DFT results

Calculations on an In atom (bonded to 5 O; to 4 O without the defect; 3.86 Å from the defect) at an O vacancy (charge 0; the missing O was bonded to 4 In; nearest metals In at 1.8 Å, In at 2.0 Å, In at 2.4 Å, In at 2.7 Å and In at 3.6 Å) in amorphous 4:1:1 indium-gallium-zinc oxide with LAK on r2SCAN geometries (remark: such values missed their lab check, which had only other elements; a learned potential made the glass; it may ionize in a larger cell) yield a quadrupole coupling C_Q of ¹¹⁵In of 165 MHz.
Calculations on NiSi$_{2}$ (nickel disilicide) (space group Fm$\bar{3}$m) (CaF2 prototype, tensile axis ∥ [110], all other σ$_{ij}$ = 0) with DFT-r2SCAN yield a true tensile stress (at 15% tensile strain) of 18.8 GPa.
Calculations on SiH3SiH2SiH2 adsorbed on Si-terminated C54-TiSi2(111) precovered with 1.7 C6H6 per nm² (1.82 nm² cell) with rev-vdW-DF2 (remark: an adsorbed state may be short-lived) yield a net Bader charge on the adsorbate of -0.59 e, a work function change on adsorption of 0.24 eV and a highest harmonic wavenumber of the adsorbate of 2107 cm-1.
With LC-ωPBE-D3(BJ)/SMD//B3LYP-D4 with no outer waters, we obtain for the aqueous conversion of [Zn(C2H6O7P2)(H2O)4] (octahedral, singlet, ligand bound by 2 phosphoryl O, protonated at alcohol O and phosphoryl O ×2) to [Zn(C2H6O7P2)(H2O)3] (trigonal bipyramidal, singlet, ligand bound by 2 phosphoryl O, protonated at alcohol O and phosphoryl O ×2) (balanced by liquid water; ligand, in any protonation state: 1-hydroxyethane-1,1-diphosphonate) (remark: not checked against measurements) a standard Gibbs energy change at 25 °C of 2.1 kJ/mol.
With DFT-HSE06, we obtain for the $\mathrm{Bi_{As}}$ defect in α-arsenic(III) telluride (at the 4i position with 3 Te nearest neighbours at 2.67 Å on average) (remark: this method missed its lab check) an only stable charge of 0.00 e.
Calculations on the reaction Mo(CH2CHCH2)Cp(CO)2* → MoCp(CO)2* + CH2CHCH2* on Mo(321) precovered with 10.8 NH per nm² (slab cell with a surface area of 1.67 nm²) with optB88-vdW//rev-vdW-DF2 (remark: the same calculation in rev-vdW-DF2 missed its lab check on clean surfaces' barriers; only an estimate, as no saddle converged) yield an energy of the transition state relative to the gas-phase reactant of 0.39 eV.
With DD-r2SCAN, we obtain for the $\mathrm{Ge_{Al}}$ defect in alpha-aluminium oxide (space group R$\bar{3}$c) (net magnetization 1 μB (q = -2), 0 μB (q = -3)) (remark: one charge is never the lowest (negative U)) a transition level above valence band (-2/-3) of 8.88 eV and a transition level below conduction band (-2/-3) of 1.27 eV.
With DFT-r2SCAN, we obtain for the ($\mathrm{H_{i}}$–$\mathrm{H_{i}}$) defect complex in zinc-blende cadmium(II) telluride (charge 0, D2d symmetry, local vibrational mode: the highest of 5, mainly a stretch of H-H) an isotope shift of the harmonic wavenumber (D in place of H at both of the defect's H) of -1242.6 cm-1 and a harmonic H/D wavenumber ratio (D in place of H at both of the defect's H) of 1.414.
With RPBE, we obtain for a single Ag atom adsorbed at an A-type, square-microfaceted step of Al(111) (remark: the same calculation in r2SCAN+rVV10 missed its lab check on metal adatoms) an adsorption energy at the step's foot, from the free atom (negative if bound) of -2.259 eV.
With PW6B95-D3(BJ)//ωB97X-D3(BJ), we obtain for the reactant complex of the gas-phase abstraction Rh(EtCp)(CO)2 + Br → Rh(cyclo[C(CHCH3)CHCHCHCH])(CO)2 + HBr (doublet) (remark: not checked against measurements) an enthalpy at 298 K relative to the separated reactants of -114.7 kJ/mol.
With HSE06 ΔSCF on r2SCAN+rVV10 geometries, we obtain for a Ti atom (in Cl3Ti; bonded to 3 Cl, and to 3 O of the surface) of the adsorbed product of the step TiCl4 → TiCl3* + Cl* on clean rutile TiO$_{2}$(110) (surface coverage 0.87 nm⁻²) (remark: its lab check passed, but had no case like this; the product may have lower forms; less sure for a transition metal in a compound) a core-level Ti 2p3/2 binding-energy shift (relative to the substrate's own line) of -0.29 eV.
Calculations on beryllium and tin co-doped GaN, rocksalt phase, at 12.5% and 12.5% of the cation sites, respectively (zero stress, one Ga$_{36}$Be$_{6}$Sn$_{6}$N$_{48}$ special quasirandom structure (SQS)) with HSE06 on r2SCAN+rVV10 geometries (remark: the same calculation in r2SCAN+rVV10 missed its lab check) yield an energy relative to the wurtzite phase of 807.3 meV per formula unit.